Simulation summary

| Crystal | Symmetry | Case | Functional | Result |
|---|---|---|---|---|
| tetragonal PdPtSb2Yb2 | P-4m2, No. 115 | 1:1 superlattice | r²SCAN | bulk modulus K 89 GPa |
| SrFeCoP2 | I-4m2 | - | MACE-MPA-0 (machine-learned potential) | volume 16.4 Å^3/atom |
| Sr2Y2CuAgSeSTe4 | Cm | 2 + 2 superlattice | MACE-MPA-0 (machine-learned potential) | volume 28.1 Å^3/atom |
| trigonal Mn3OTi3 | P-31m, No. 162 | 2:2 superlattice | GGA-PBEsol | DOS within ~0.4 eV of EF 0.984 states/eV per atom; spin polarisation of the electronic states near the Fermi level -4.08 %; max. atomic spin moment ms 2.820 μ_B |
| tetragonal AlInMn2 | P4/mmm, No. 123 | - | PET-OMat-S (machine-learned potential) | volume 15.2 Å^3/atom |
| M-type lutetium tantalate | C2/c, No. 15 | - | SevenNet-l3i5+D3(BJ) (machine-learned potential) | formation energy per atom -3.34 eV/atom |
| tetragonal BiOSbSr4 | I4mm, No. 107 | - | HSE | theoretical band gap 1.57 eV |
| orthorhombic CaMgO6Sn2 | Amm2, No. 38 | 1:1 superlattice | SevenNet-0+D3(BJ) (machine-learned potential) | volume 11.7 Å^3/atom |
| hexagonal BCRu2 | P-6m2, No. 187 | 1:1 superlattice | MACE-MPA-0 (machine-learned potential) | formation energy per atom 0.09 eV/atom |
| cubic NNi8 | Fm-3m, No. 225 | - | GGA-PBEsol | volume 10.0 Å^3/atom |
| cubic Mo4TaTi | F-43m, No. 216 | - | PET-OMAD-S (machine-learned potential) | formation energy per atom 0.01 eV/atom |
| CoIr2Si2 | P-3m1 | - | MACE-MPA-0 (machine-learned potential) | bulk modulus K 210 GPa |